An O–Si defect pair (O(As)–Si(As)) in zinc-blende GaAs (charge -1, spin 1/2, about C1 symmetry, nucleus: Ga with 4 As at 2.44 to 2.46 Å, 4.03 Å from the atom with the most spin) was studied in HSE06 (remark: this charge is never the stable one; the isotropic part lacks core polarization), where its Fermi contact term for ⁶⁹Ga equals 142 MHz and its anisotropic part (A∥ − a_iso)/2 of the ⁶⁹Ga hyperfine interaction equals 5.74 MHz. A Te–vacancy defect pair (Te(P)–V(P)) in cubic GaP (charge +1, spin 1/2, about C1 symmetry, nucleus: Ga with 2 P at 2.41 to 2.43 Å, 1 Ga at 2.70 Å and 1 Te at 2.89 Å, 3.46 Å from the atom with the most spin) was studied in r2SCAN on HSE06 geometries (remark: this charge is never the stable one; the isotropic part lacks core polarization; in a test radical the isotropic part was over 25% off the all-electron value), where its Fermi contact term for ⁶⁹Ga equals 173 MHz and its anisotropic part (A∥ − a_iso)/2 of the ⁶⁹Ga hyperfine interaction equals 19.9 MHz.